Simulation summary

SiO2(101) (α-cristobalite, single SiOH: 4.9 nm⁻²), C atom (in C12H31MoN4; bonded to N and 3 C; C-N 1.48 Å, C-C 1.52 to 1.53 Å) of the adsorbed product of the step O-H* + Mo(NtBu)2(NMe2)2 → O-Mo(NtBu)(NHtBu)(NMe2)2*, adsorbed at an areal density of 0.61/nm² | HSE06 ΔSCF on r2SCAN+rVV10 geometries (remark: its lab check passed, but had no case like this; the product may have lower forms) | C 1s XPS peak position on a binding-energy scale zeroed at the adsorbate-free surface's vacuum level and calibrated with one measured line: 291.20 eV
hydroxylated m-HfO2(-111) with terminal and bridging OH coverages of 2.3 and 2.3 nm⁻², C atom (bonded to 3 H and C; one of 4 alike) of intact adsorbed Hf(NEtMe)4, adsorbed at an areal density of 0.76/nm² | HSE06 ΔSCF on r2SCAN+rVV10 geometries (remark: its lab check passed, but had no case like this) | C 1s XPS peak position on a binding-energy scale zeroed at the adsorbate-free surface's vacuum level and calibrated with one measured line: 289.65 eV
pristine (001) facet of C54-type TiSi2, C atom (bonded to 3 H and C) of intact adsorbed BuSH, adsorbed at an areal density of 0.64/nm² | r2SCAN ΔSCF on r2SCAN+rVV10 geometries (remark: its lab check passed, but had no case like this; the thin slab distorts; the surface is metastable, as it has a lower form) | BE(C 1s) relative to the Fermi edge with single-line experimental calibration: 285.48 eV
Si(100)-p(2×2) (clean, buckled dimers), C atom (in C4H10AlO; bonded to H, O and 2 C) of reacted AlMe2(OiPr) (split into C4H10AlO (on Si) and CH3 (on Si)), adsorbed at an areal density of 0.85/nm² | HSE06 ΔSCF on r2SCAN+rVV10 geometries (remark: its lab check passed, but had no case like this; other products may be lower; less sure, as electrons probably drifted into a level that the hole pulls down) | C 1s XPS peak position on a binding-energy scale zeroed at the adsorbate-free surface's vacuum level and calibrated with one measured line: 292.31 eV
clean, distorted cubic TaN(100) surface, C atom (in C3H9Si; bonded to 3 H and Si; C-Si 1.89 Å; one of 2 alike) of reacted SiMe3(NHSiMe3) (split into C3H10NSi (on Ta) and C3H9Si (on Ta)), adsorbed at an areal density of 0.65/nm² | RPBE ΔSCF on r2SCAN+rVV10 geometries (remark: its lab check passed, but had no case like this; the thin slab distorts; the surface is metastable, as it has a lower form; the slab is probably too thin, so it may be 0.4 eV off; other products may be lower) | BE(C 1s) relative to the Fermi edge with single-line experimental calibration: 284.43 eV
adsorbate-free Ta(110), C atom (in C2H3O; bonded to 3 H and C) of reacted acetic acid (split into C2H3O (on Ta) and OH (on Ta)), adsorbed at an areal density of 0.81/nm² | RPBE ΔSCF on r2SCAN+rVV10 geometries (remark: other products may be lower) | BE(C 1s) relative to the Fermi edge with single-line experimental calibration: 284.80 eV
amorphous Al2O3 with a surface OH density of 7.2 nm⁻², C atom (in C12H33HfN4; bonded to 3 H and C; 1.1 Å above the adsorbate-free surface's top heavy atom) of reacted Hf(NEtMe)4 (turned into C12H33HfN4 (with H from the slab, on O)), adsorbed at an areal density of 0.45/nm² | HSE06 ΔSCF on r2SCAN+rVV10 geometries (remark: its lab check passed, but had no case like this; one small patch, and a learned potential made the glass; the surface is metastable, as it has a lower form; other products may be lower) | C 1s XPS peak position on a binding-energy scale zeroed at the adsorbate-free surface's vacuum level and calibrated with one measured line: 290.48 eV
Mo(110)-(2×1)-O (θ = 1/2, 3-fold hollow sites), C atom (in C2H6N; bonded to 3 H and N; C-N 1.47 Å) of reacted Ta(NMe2)5 (split into C8H24N4Ta (on Mo and O) and C2H6N (on Mo)), adsorbed at an areal density of 0.89/nm² | PBEsol ΔSCF on r2SCAN+rVV10 geometries (remark: its lab check passed, but had no case like this; other products may be lower) | BE(C 1s) relative to the Fermi edge with single-line experimental calibration: 285.18 eV
adsorbate-free Ru(0001), C atom (bonded to 3 H and C; one of 2 alike) of intact adsorbed AlMe2(OiPr), adsorbed at an areal density of 0.99/nm² | RPBE ΔSCF on r2SCAN+rVV10 geometries (remark: its lab check passed, but had no case like this; at best metastable, as a reacted form is lower) | BE(C 1s) relative to the Fermi edge with single-line experimental calibration: 284.78 eV
adsorbate-free W(110), C atom (in C5H5; bonded to H and 2 C, and to 2 W of the surface) of the adsorbed product of the step RuCp2 → Ru(C5H5)* + C5H5*, adsorbed at an areal density of 0.88/nm² | PBEsol ΔSCF on r2SCAN+rVV10 geometries (remark: its lab check passed, but had no case like this; the product may have lower forms) | BE(C 1s) relative to the Fermi edge with single-line experimental calibration: 284.41 eV
bare Ir(111), C atom (in CO; bonded to O, and to 3 Ir of the surface) of the adsorbed product of the step CoCp(CO)2 → Co(C5H5)(CO)* + CO*, coverage 0.98 per nm² | PBEsol ΔSCF on r2SCAN+rVV10 geometries (remark: its lab check passed, but had no case like this; the product may have lower forms) | BE(C 1s) relative to the Fermi edge with single-line experimental calibration: 285.63 eV
pristine monoclinic ZrO2(-111), C atom (bonded to O and 2 C, and to O of the surface) of intact adsorbed acetylacetone (enol), adsorbed at an areal density of 0.75/nm² | r2SCAN ΔSCF on r2SCAN+rVV10 geometries (remark: its lab check passed, but had no case like this; at best metastable, as a reacted form is lower) | C 1s XPS peak position on a binding-energy scale zeroed at the adsorbate-free surface's vacuum level and calibrated with one measured line: 292.94 eV